cubic AlNi [Pm-3m], Al interstitial (Al_i); DFT-r2SCAN (remark: this method missed its lab check on diffusion in compounds; its lowest form is Al on Ni's site plus Ni interstitial; a lower path may exist); migration barrier 0.40 eV; Q (formation plus migration), stoichiometric crystal at 300 °C 6.02 eV; migration energy referenced to the lowest-energy metastable state on the migration path 0.09 eV
tetragonal Al4Ca [I4/mmm], Al_Ca-V_Ca pair; DFT-r2SCAN (remark: this method missed its lab check on diffusion in compounds; a lower path may exist); E_m in the basal plane 1.87 eV; activation energy for diffusion in the basal plane (formation + migration), stoichiometric crystal at 300 °C 3.57 eV
low quartz (O2Si), diffusion of interstitial Mg, path: the lowest for long-range travel along one line, charge +2; DFT-PBEsol (remark: not checked against measurements); migration barrier 0.11 eV; ΔV_m (> 0 if the migration barrier rises under compression) 1.3 Å3; slope of migration energy vs. tensile biaxial strain in the (001) plane 9 meV/%; minimum strain derivative of the migration barrier over orientations, uniaxial stress along [100] (tensile strain positive) -10 meV/%; maximum strain derivative of the migration barrier over orientations, uniaxial stress along [100] (tensile strain positive) 15 meV/%
the Pd adatom on Pd/Si-terminated Fe2P-type Pd2Si(11-21), top atoms shifted to the lowest form found in the cut's own cell; DFT-PBEsol (remark: the same calculation in r2SCAN missed its lab check on pure metals' adatoms; the crystal distorts easily, so it may depend on the cell; the path runs obliquely to this direction); activation energy for migration along [11-2] 0.66 eV; activation energy Q for [11-2] diffusion, formation plus migration, at exact stoichiometry and 300 °C 1.62 eV; migration barrier along [11-2] relative to the lowest metastable state on the path 0.44 eV; activation energy for migration across [11-2] 0.66 eV; activation energy for diffusion perpendicular to [11-2] (formation + migration), stoichiometric crystal at 300 °C 1.62 eV; saddle-point energy for migration across [11-2] relative to the path's lowest metastable state 0.44 eV
diffusion of the pair of substitutional Si and a vacancy on Ti sites along the Σ3 (111)[1-10] symmetric tilt grain boundary in rock-salt TiN; RPBE (remark: not checked against measurements); migration energy barrier in the [1-10] direction 3.16 eV; migration energy barrier in the [11-2] direction 3.16 eV; lowest-direction migration energy relative to bulk -0.15 eV; migration barrier in the easiest direction minus the bulk's, plus the segregation energy -0.05 eV
cubic HfN [Fm-3m], Si diffusion via vacancies, N-site substitutional–vacancy pair, vacancy also on the N site; PBEsol on r2SCAN geometries (remark: not checked against measurements; activation energies built on it missed their lab check); migration energy for three-dimensional diffusion 3.62 eV; highest saddle-point energy for solute jumps, relative to the most stable solute–vacancy pair 3.61 eV
copper adatom on the aluminum/copper-terminated (20-1) face of CuAl (C2/m), ideal cut, cell with β = 125°; RPBE (remark: the same calculation in r2SCAN missed its lab check on pure metals' adatoms; a lower form of the defect may exist; another, rearranged cut of this plane is lower; this ideal face wouldn't be stable in equilibrium); activation energy for migration along [0-10] 0.89 eV
NiSi [Pnma], Ge migration by the interstitial mechanism, axes b < a < c; DFT-r2SCAN (remark: not checked against measurements); diffusion barrier along [010] 1.55 eV; migration energy for three-dimensional diffusion 1.86 eV; solution energy at the highest saddle point, relative to bulk Ge 5.07 eV; energy cost of the true interstitial over the most stable form, where it replaces a host atom on its site 1.35 eV; diffusion barrier between interstitial sites, excluding paths that rest on a host atom's site 0.58 eV
wurtzite AlN [P63mc], diffusion of interstitial Cr, path: the lowest for long-range travel within one plane, charge +3; DFT-PBEsol (remark: not checked against measurements); migration barrier 2.23 eV
cubic NZr [Fm-3m], Ni diffusion via vacancies, Zr-site substitutional–vacancy pair, vacancy also on the Zr site; DFT-r2SCAN (remark: not checked against measurements; activation energies built on it missed their lab check); migration energy for three-dimensional diffusion 2.63 eV; highest saddle-point energy for solute jumps, relative to the most stable solute–vacancy pair 2.63 eV
diffusion of the Co self-interstitial along the coincidence interface of B20 CoSi(001) with Ru(0001), 5:15 coincidence cell, rotation angle 11.6°, Ru strained by 2.5% and -1.4%; DFT-r2SCAN (remark: this method missed its lab check; an idealized interface; the defect's lowest form includes an antisite, and might come apart; the host has moments that may be an artifact; not relaxed in its magnetic state; the interface was relaxed in a higher electronic state); migration energy barrier in the [100] direction 1.89 eV; migration energy barrier in the [010] direction 1.89 eV; lowest-direction migration energy relative to bulk 0.49 eV; migration barrier in the easiest direction minus the bulk's, plus the segregation energy -2.37 eV
cubic Rh [Fm-3m], Hf diffusion via vacancies, Rh-site substitutional–vacancy pair, vacancy also on the Rh site; RPBE on r2SCAN geometries (remark: not checked against measurements); migration energy for three-dimensional diffusion 1.66 eV; highest saddle-point energy for solute jumps, relative to the most stable solute–vacancy pair 1.00 eV; binding energy of the solute–vacancy pair (positive values mean binding) 0.13 eV
wurtzite GaN [P63mc], diffusion of interstitial Ti, path: the lowest for long-range travel within one plane, charge +3; DFT-r2SCAN (remark: not checked against measurements); migration barrier 1.90 eV; ΔV_m (> 0 if the migration barrier rises under compression) 4.1 Å3
aluminum adatom on the (331) face of fcc aluminum, surface reconstruction not considered; DFT-PBEsol (remark: the same calculation in r2SCAN missed its lab check); activation energy for migration along [-110] 0.43 eV; diffusion activation energy (formation + migration) along [-110] 0.69 eV; activation energy for migration across [-110] 0.78 eV; defect formation energy plus migration barrier across [-110] 1.04 eV
orthorhombic AlZr [Cmcm], Al_Zr-V_Zr pair; DFT-PBEsol (remark: the same calculation in r2SCAN missed its lab check on diffusion in compounds; its lowest form is Al vacancy plus 2 × Al on Zr's site); E_m (∥ a) 1.76 eV; Q_a (E_f + E_m), stoichiometric crystal at 300 °C 5.41 eV; a-direction migration barrier E_m (reference: lowest metastable intermediate on the path) 1.44 eV; transition-state energy for migration along the a axis, referenced to the unreconstructed defect 1.58 eV; migration energy along the c axis 1.64 eV; activation enthalpy for diffusion parallel to c, ΔH_f + ΔH_m, at stoichiometry and 300 °C 5.30 eV
diffusion of the Sc self-interstitial along the Σ5 (210)[001] symmetric tilt grain boundary in L12 Al3Sc; DFT-PBEsol (remark: not checked against measurements; the defect's lowest form includes an antisite, and might come apart; a path might leave an antisite behind; may depend on the cell's width); migration energy barrier in the [1-20] direction 2.45 eV; lowest-direction migration energy relative to bulk 0.92 eV; migration barrier in the easiest direction minus the bulk's, plus the segregation energy -2.85 eV
cubic Al2Y [Fd-3m], Y vacancy (V_Y); DFT-r2SCAN (remark: this method missed its lab check on diffusion in compounds); migration barrier 0.66 eV; Q (formation plus migration), stoichiometric crystal at 300 °C 2.34 eV
tetragonal Pt2Si [I4/mmm], Si interstitial (Si_i); DFT-r2SCAN (remark: this method missed its lab check on diffusion in compounds); E_m in the basal plane 1.15 eV; activation energy for diffusion in the basal plane (formation + migration), stoichiometric crystal at 300 °C 4.26 eV
Si adatom on Si-terminated W5Si3-type W5Si3(110), lowest-energy surface reconstruction found within the (1×1) cell; RPBE (remark: the same calculation in r2SCAN missed its lab check on pure metals' adatoms); activation energy for migration along [001] 0.62 eV; activation energy Q for [001] diffusion, formation plus migration, at exact stoichiometry and 300 °C 1.47 eV; activation energy for migration across [001] 0.83 eV; activation energy for diffusion perpendicular to [001] (formation + migration), stoichiometric crystal at 300 °C 1.69 eV
diamond (C), diffusion of interstitial Au, path: the lowest for long-range travel, charge -1; DFT-HSE06; migration barrier 7.67 eV
tetragonal Al3Ti [I4/mmm], Si diffusion via vacancies, Al-site substitutional–vacancy pair, vacancy also on the Al site; optB86b-vdW on r2SCAN geometries (remark: not checked against measurements; an upper bound; activation energies built on it missed their lab check); E_m in the (001) plane 0.86 eV; upper bound on the 3D migration barrier 1.09 eV; highest saddle-point energy for solute jumps, relative to the most stable solute–vacancy pair 0.84 eV
HfO2 [Pca21], S migration by the vacancy mechanism, path: the lowest for long-range travel along one line, on O's site, paired with a vacancy of O, charge +2; DFT-PBEsol (remark: not checked against measurements); migration barrier 1.59 eV
hexagonal Al3Ir [P63/mmc], Al–Ir vacancy pair; DFT-PBEsol (remark: the same calculation in r2SCAN missed its lab check on diffusion in compounds; a lower path may exist; the crystal distorts easily, so it may depend on the cell); E_m in the basal plane 2.97 eV
diffusion of the Si self-interstitial along the coincidence interface of Si-terminated CoSi2(111) with β-Si3N4(0001), matched at 4:1 surface cells, rotated by 0°, Si3N4 strained by -1.2% and -1.2%; DFT-PBEsol (remark: the same calculation in r2SCAN missed its lab check; an idealized interface; the defect's lowest form includes an antisite, and might come apart); migration energy barrier in the [-101] direction 2.32 eV; migration energy barrier in the [1-21] direction 2.32 eV; lowest-direction migration energy relative to bulk -0.47 eV; migration barrier in the easiest direction minus the bulk's, plus the segregation energy -1.13 eV